Computed values

Calculations on ZrFe2Sb [P6_3/mmc] with r2SCAN+rVV10 (remark: not the ground state) yield a magnetic moment of 1.03 μ_B/atom.

Calculations on La2CuN3 [Immm] (biaxial ε∥ = +2.4%, (100) plane) with HSE06 yield a magnetic moment of 0.04 μ_B/atom.

Calculations on Ti2MoGe6 [C222] (biaxial ε∥ = -1%, (001) plane) with HSE06 yield a density of states N(E) averaged over approximately EF ± 0.2 eV of 0.247 states/eV per atom, an energy relative to the unstrained structure of 3.278 meV/atom and an avg. in-plane stress (+ = tension) of -3.568 GPa.

Calculations on MoNi3Si5 [P3m1] with LDA yield a density of states N(E) averaged over approximately EF ± 0.2 eV of 0.381 states/eV per atom.

With SOGGA, we obtain for Ta3Ir4Ag [P4/mmm] a density of states N(E) averaged over approximately EF ± 0.2 eV of 0.875 states/eV per atom.

Calculations on ZrTaV6 [Amm2] (in the ZrTaNb6 lattice) with r2SCAN+SOC (remark: doubtful: a control may not isolate what it is meant to, or may not be quite as described) yield a density of states N(E) averaged over approximately EF ± 0.2 eV of 1.392 states/eV per atom.

With PBEsol, we obtain for SrScO3 [Pm-3m] a volume per atom of 13.6 Å3/atom.

Calculations on GaAl5As6 [Pmm2] (biaxial ε∥ = -1.2%, (001) plane) with HSE06@PBE yield a calculated electronic band gap of 1.98 eV.

Calculations on Ni7Sn [Fm-3m] with PBEsol yield a volume per atom of 11.5 Å3/atom.

With PBEsol, we obtain for L10-ordered MnGa (remark: not the ground state) a calculated electronic band gap of 0.00 eV.

With r2SCAN, we obtain for HfSiGe2O8 [P-1] (P-1 ordering, 50% unlike pairs) a volume per atom of 9.7 Å3/atom.

With HSE06, we obtain for Ba2UCdO6 [Fm-3m] a formation energy from the elements of -2.82 eV atom⁻¹.

Calculations on SrCdYTaO6 [F-43m] with vdW-DF-cx yield a calculated smallest direct gap of 2.512 eV.

With BEEF-vdW, we obtain for Cs3Rb2CuBiSb [R3m] (at 4 GPa) a volume per atom of 37.5 Å3/atom.

Calculations on ZrW2MoSe3S5 [Pm] with rev-vdW-DF2 yield a volume per atom of 19.9 Å3/atom.

With SevenNet-0 (machine-learned potential), we obtain for CaUSi4 [C2/c] a speed of sound (shear waves, polycrystal) of 2.136 km/s and a θD from the mean sound velocity of 267.4 K.